WC predicts that ordered Hf$_{0.2}$Zr$_{0.8}$N (#87) has a density of states within about 0.2 eV of the Fermi level of 0.346 states/eV per atom. MACE-MPA-0 (machine-learned potential) predicts that In4PAs3 (R3m) (+2.4% uniaxial strain along [11-20], other dimensions held) has an energy relative to the unstrained cell of 4.632 meV/atom and a uniaxial stress, positive in tension of 2.094 GPa. HSEsol gives ScTaO$_4$ (#2) (+1.5% uniaxial strain along [100], other dimensions held) a calculated smallest direct gap of 5.001 eV. GGA-PBEsol predicts that Ge$_2$SiN$_4$ (#6) (+2% biaxial strain in the (001) plane) has a longest distance from N to its first shell of neighbours of 1.884 Å and a strain normal to the (001) plane of -1.612 %. GFN1-xTB (tight binding) predicts that ordered Ge$_{0.2}$Si$_{0.8}$C (#82) (-1% uniaxial strain along [110]) (remark: doubtful) has a mean electron effective mass of 0.41 electron masses. PBE+D3(BJ) gives ordered In$_{0.75}$Ga$_{0.25}$Se$_{0.75}$S$_{0.25}$ (#156) (-1.6% biaxial strain in the (0001) plane) a calculated smallest direct gap of 0.744 eV. PET-OMat-S (machine-learned potential) gives FePtNi (#156) a bulk modulus of 194 GPa. GGA-PBEsol gives SrAgPO$_4$ (#63) a calculated smallest direct gap of 2.723 eV. WC predicts that NiTeSe (#156) (+2% uniaxial strain along [0001]) has a density of states within about 0.2 eV of the Fermi level of 0.492 states/eV per atom and a mean Fermi velocity of 5.417 10⁵ m/s. r²SCAN predicts that a 2D sheet of Pt$_4$Tl$_2$Bi$_3$I$_3$ (remark: doubtful) has an ionization potential of 5.0 eV. WC gives BNO$_4$ (#82) a volume of 8 Å³ per atom. PBE+D3 predicts that ordered AlAs$_{0.5}$Sb$_{0.5}$ (#115) has a lowest optical phonon at the zone centre (negative if imaginary) of 79.66 cm⁻¹.